Calculated properties

LiTiAg2 in Fm-3m; PET-OMAD-S (machine-learned potential); volume: 16 Å³ per atom